clean (110) surface of GaSb, reaction Mg (adatom) + Ga (top layer) → Mg (top layer) + Ga (adatom) (incorporation of an adatom), surface supercell of 1.58 nm² by HSE06-D3(BJ)//r2SCAN+rVV10 (remark: not checked against measurements; includes a rearrangement of the surface) => ΔE_inc (negative if favourable) -0.31 eV
clean (110) surface of InAs, reaction N (adatom) + As (top layer) → N (top layer) + As (adatom) (incorporation of an adatom), surface supercell of 1.57 nm² by RPBE//r2SCAN+rVV10 (remark: not checked against measurements; includes a rearrangement of the surface) => ΔE_inc (negative if favourable) -0.12 eV